Computed values

We ran LDA on the RuV2Ti (110) surface [F-43m, no. 216] (t_film = 10.6 Å) and found that its near-Fermi-level density of states (DOS, window half-width ≈ 0.2 eV) is 1.199 states/eV per atom.